Computed values

At the HSE06 level, the hydrogen–oxygen complex (H_i–O_i) in α-Al2O3 (charge 0, spin 1/2, about C1 symmetry, nucleus: Al with 6 O at 1.84 to 2.06 Å, 1.89 Å from the atom with the most spin) (remark: this charge is never the stable one; the isotropic part lacks core polarization) shows an isotropic ²⁷Al HFCC of -12.9 MHz and a ²⁷Al anisotropic hyperfine constant b (A∥ = a + 2b) of 0.82 MHz.
According to r2SCAN on HSE06 geometries, carbon in an interstitial position (C_i) in 2H-AlN (charge 0, spin 1, about Cs symmetry, nucleus: Al with 4 N at 1.87 to 1.90 Å, 4.59 Å from the atom with the most spin, mean of 2 alike) (remark: the ground state is unsure; the isotropic part lacks core polarization) has an isotropic ²⁷Al HFCC of 5.90 MHz and a ²⁷Al anisotropic hyperfine constant b (A∥ = a + 2b) of 0.48 MHz.